crystal  system  method  remark  E(+2/+1) − E_V, with E_V of amorphous Hf0.5Zr0.5O2 [eV]
interstitial H near the interface of amorphous Hf0.5Zr0.5O2 on amorphous SiO2  4.5 Å into the amorphous Hf0.5Zr0.5O2 from interface 1, bonded to 1 O at charge +2, bonded to 1 Hf + 1 Zr at charge -2  r2SCAN meta-GGA  one site in one model; one charge is only metastable; the glass itself may hold the carrier; the same calculation in HSE06 missed its lab check  -0.32